DFT results

Compound  Symmetry  Theory  Formation energy referenced to the C2/m phases of LiAsSe<sub>2</sub> and LiPSe<sub>2</sub> [meV per atom]
Li<sub>4</sub>As<sub>3</sub>PSe<sub>8</sub>  Cm  r2SCAN meta-GGA  0.825